Q: What does GGA-PBEsol give for cubic BAs [F-43m]?
A: The lattice constant a is 4.769 Å, the density is 5.252 g/cm3 and the average nearest-neighbour interatomic distance is 2.065 Å.
When it is measured, a = 4.777 Å and the density is 5.22 g/cm³.

Q: What does GGA-PBEsol give for B2 ZnAu [No. 221]?
A: The lattice constant a is 3.128 Å, the density is 14.23 g/cm3 and the average nearest-neighbour interatomic distance is 2.709 Å.
In the lab, it shows a = 3.146 Å (B2 (CsCl type)).

Task: estimate the r²SCAN result for MgGeN₂ [No. 156].
Answer: lattice constant a 3.209 Å, unit-cell edge length c 5.352 Å, density 4.348 g/cm3 and average nearest-neighbour interatomic distance 1.873 Å
Measurements on MgGeN2 (Pna21) find a density of 4.41 g/cm³ (X-ray density, X-ray powder diffraction).

Task: estimate the GGA-PBEsol result for zinc-blende CdTe.
Answer: lattice constant a 6.502 Å, density 5.800 g/cm3, average nearest-neighbour interatomic distance 2.815 Å, shortest Cd–X distance (X in the first shell) 2.815 Å and longest center-to-vertex distance in the Cd coordination polyhedron 2.815 Å
Experimentally, it has a = 6.482 Å (zincblende, 298 K) and a density of 5.854 g/cm³ (zincblende).